Calculated properties

Within HSE06 hybrid DFT, the tungsten-vacancy pair (W(Hf)–Va(Hf)) in ZrHfO4 in Pc (polar orthorhombic phase, Hf and Zr in alternate (001) planes, charge -1, spin 1/2, about C1 symmetry, nucleus: Zr with 7 O at 2.03 to 2.30 Å, 4.17 Å from the atom with the most spin) (remark: this charge is never the stable one) is found to have a quadrupole interaction constant eQV_zz/h for zirconium-91 of 22.6 MHz, a quadrupole asymmetry parameter of 0.06, a local spin population from Voronoi analysis of 0.006 electrons, a s-orbital spin population in the atom's PAW sphere of 0.002 electrons, an atomic p spin population ρ_p (PAW sphere) of 0.001 electrons and an integrated d spin density inside the atomic PAW sphere of 0.003 electrons. Within HSE06 hybrid DFT, the gallium-vacancy pair (Ga(Zr)–Va(O)) in monoclinic ZrO2 in P21/c (charge 0, spin 1/2, on the O site with 3 Zr at a mean 2.09 Å, about C1 symmetry, nucleus: Zr with 7 O at 2.06 to 2.29 Å, 3.4 Å from the atom with the most spin) (remark: not checked against measurements; this charge is never the stable one) is found to have a quadrupole interaction constant eQV_zz/h for zirconium-91 of -28.0 MHz and a quadrupole asymmetry parameter of 0.31. The sulfur-zirconium pair (S(O)–Zr(Hf)) in m-HfO2 (charge -1, spin 1/2, on the O site with 3 Hf at a mean 2.08 Å, about C1 symmetry, nucleus: Zr with 6 O at 2.18 to 2.28 Å and 1 S at 2.40 Å, part of the defect and with the most spin) was studied in PBEsol on HSE06 geometries (remark: not checked against measurements), where its quadrupole interaction constant eQV_zz/h for zirconium-91 equals 23.9 MHz. The sulfur-zirconium pair (S(N)–Zr(Al)) in AlN (charge -1, spin 1/2, about C1 symmetry, nucleus: Zr with 4 N at 2.13 to 2.50 Å and 1 S at 2.42 Å, part of the defect and with the most spin) was studied in r2SCAN on HSE06 geometries (remark: not checked against measurements; the ground state is unsure), where its quadrupole interaction constant eQV_zz/h for zirconium-91 equals 4.86 MHz.